orthorhombic GaGeF5 (Immm), electrons
functional: r2SCAN+SOC
thermopower at 300 K for a doping level of 1e+18 cm⁻³: -539 μV K⁻¹
thermopower at 300 K for a doping level of 1e+19 cm⁻³: -343 μV K⁻¹
thermopower at 300 K for a doping level of 1e+20 cm⁻³: -163 μV K⁻¹
thermopower at 300 K for a doping level of 1e+21 cm⁻³: -46 μV K⁻¹

RbErS2 (R-3m), electrons
functional: HSE06
thermopower at 300 K for a doping level of 1e+18 cm⁻³: -525 μV K⁻¹
thermopower at 300 K for a doping level of 1e+19 cm⁻³: -328 μV K⁻¹
thermopower at 300 K for a doping level of 1e+20 cm⁻³: -147 μV K⁻¹
thermopower at 300 K for a doping level of 1e+21 cm⁻³: -40 μV K⁻¹

tetragonal Ag2AlBSe4 (I-4), holes
functional: HSE06+SOC
thermopower at 300 K for a doping level of 1e+18 cm⁻³: 620 μV K⁻¹
thermopower at 300 K for a doping level of 1e+19 cm⁻³: 423 μV K⁻¹
thermopower at 300 K for a doping level of 1e+20 cm⁻³: 241 μV K⁻¹
thermopower at 300 K for a doping level of 1e+21 cm⁻³: 99 μV K⁻¹

cubic SrSnF6 (Fm-3m), holes
functional: HSE06+SOC
remark: The holes are so heavy that they may hop rather than move in bands, which the calculation assumes
thermopower at 300 K for a doping level of 1e+18 cm⁻³: 848 μV K⁻¹
thermopower at 300 K for a doping level of 1e+19 cm⁻³: 650 μV K⁻¹
thermopower at 300 K for a doping level of 1e+20 cm⁻³: 452 μV K⁻¹
thermopower at 300 K for a doping level of 1e+21 cm⁻³: 253 μV K⁻¹

monoclinic C2H3CuN4S (P2_1/c), electrons
functional: r2SCAN+SOC
remark: The electrons are so heavy that they may hop rather than move in bands, which the calculation assumes
thermopower at 300 K for a doping level of 1e+18 cm⁻³: -770 μV K⁻¹
thermopower at 300 K for a doping level of 1e+19 cm⁻³: -572 μV K⁻¹
thermopower at 300 K for a doping level of 1e+20 cm⁻³: -373 μV K⁻¹
thermopower at 300 K for a doping level of 1e+21 cm⁻³: -170 μV K⁻¹

rhombohedral Cs2LiAl3F12 (R-3m), electrons
functional: HSE06+SOC
thermopower at 300 K for a doping level of 1e+18 cm⁻³: -404 μV K⁻¹
thermopower at 300 K for a doping level of 1e+19 cm⁻³: -213 μV K⁻¹
thermopower at 300 K for a doping level of 1e+20 cm⁻³: -69 μV K⁻¹

orthorhombic SrNiC2 (Amm2), electrons
functional: HSE06+SOC
thermopower at 300 K for a doping level of 1e+18 cm⁻³: -559 μV K⁻¹
thermopower at 300 K for a doping level of 1e+19 cm⁻³: -362 μV K⁻¹
thermopower at 300 K for a doping level of 1e+20 cm⁻³: -177 μV K⁻¹
thermopower at 300 K for a doping level of 1e+21 cm⁻³: -60 μV K⁻¹

LiLa2HO3 (Immm), holes
functional: HSE06+SOC
thermopower at 300 K for a doping level of 1e+18 cm⁻³: 572 μV K⁻¹
thermopower at 300 K for a doping level of 1e+19 cm⁻³: 374 μV K⁻¹
thermopower at 300 K for a doping level of 1e+20 cm⁻³: 176 μV K⁻¹
thermopower at 300 K for a doping level of 1e+21 cm⁻³: 30 μV K⁻¹

trigonal CsAlMo2O8 (P-3m1), holes
functional: HSE06+SOC
thermopower at 300 K for a doping level of 1e+18 cm⁻³: 650 μV K⁻¹
thermopower at 300 K for a doping level of 1e+19 cm⁻³: 451 μV K⁻¹
thermopower at 300 K for a doping level of 1e+20 cm⁻³: 252 μV K⁻¹
thermopower at 300 K for a doping level of 1e+21 cm⁻³: 83 μV K⁻¹

rhombohedral Bi2Sb2S3 (R-3m), electrons
functional: HSE06+SOC
thermopower at 300 K for a doping level of 1e+18 cm⁻³: -353 μV K⁻¹
thermopower at 300 K for a doping level of 1e+19 cm⁻³: -203 μV K⁻¹
thermopower at 300 K for a doping level of 1e+20 cm⁻³: -92 μV K⁻¹
thermopower at 300 K for a doping level of 1e+21 cm⁻³: -43 μV K⁻¹

Ba3P4 (Fdd2), holes
functional: r2SCAN+SOC
remark: The undoped crystal's own electrons and holes change the coefficient by 10 μV/K or more up to 10¹⁸ per cm³ at 600 K and up to 10¹⁹ at 900 K, and the second set's often at heavier doping and lower temperature too. Those values, of which some even have their sign reversed, hang on the gap, and on giving electrons and holes the same relaxation time. r2SCAN usually makes a gap too narrow. HSE06 gives these bands a gap of 1.09 eV
thermopower at 300 K for a doping level of 1e+18 cm⁻³: 480 μV K⁻¹
thermopower at 300 K for a doping level of 1e+19 cm⁻³: 285 μV K⁻¹
thermopower at 300 K for a doping level of 1e+20 cm⁻³: 119 μV K⁻¹
thermopower at 300 K for a doping level of 1e+21 cm⁻³: 68 μV K⁻¹

trigonal La6ZnGe2S14 (P3), holes
functional: HSE06+SOC
thermopower at 300 K for a doping level of 1e+18 cm⁻³: 489 μV K⁻¹
thermopower at 300 K for a doping level of 1e+19 cm⁻³: 295 μV K⁻¹
thermopower at 300 K for a doping level of 1e+20 cm⁻³: 135 μV K⁻¹
thermopower at 300 K for a doping level of 1e+21 cm⁻³: 60 μV K⁻¹

tetragonal MgCd2ZnSe4 (I-4), holes
functional: HSE06+SOC
thermopower at 300 K for a doping level of 1e+18 cm⁻³: 524 μV K⁻¹
thermopower at 300 K for a doping level of 1e+19 cm⁻³: 328 μV K⁻¹
thermopower at 300 K for a doping level of 1e+20 cm⁻³: 150 μV K⁻¹
thermopower at 300 K for a doping level of 1e+21 cm⁻³: 49 μV K⁻¹

kesterite Ag2ZnSnTe4, electrons
functional: HSE06+SOC
thermopower at 300 K for a doping level of 1e+18 cm⁻³: -211 μV K⁻¹
thermopower at 300 K for a doping level of 1e+19 cm⁻³: -120 μV K⁻¹
thermopower at 300 K for a doping level of 1e+20 cm⁻³: -64 μV K⁻¹

tetragonal Al2AsP (P-4m2), holes
functional: r2SCAN+SOC
thermopower at 300 K for a doping level of 1e+18 cm⁻³: 520 μV K⁻¹
thermopower at 300 K for a doping level of 1e+19 cm⁻³: 328 μV K⁻¹
thermopower at 300 K for a doping level of 1e+20 cm⁻³: 164 μV K⁻¹
thermopower at 300 K for a doping level of 1e+21 cm⁻³: 59 μV K⁻¹

La3YO6 (R-3), electrons
functional: r2SCAN+SOC
thermopower at 300 K for a doping level of 1e+18 cm⁻³: -429 μV K⁻¹
thermopower at 300 K for a doping level of 1e+19 cm⁻³: -236 μV K⁻¹
thermopower at 300 K for a doping level of 1e+20 cm⁻³: -83 μV K⁻¹
thermopower at 300 K for a doping level of 1e+21 cm⁻³: -15 μV K⁻¹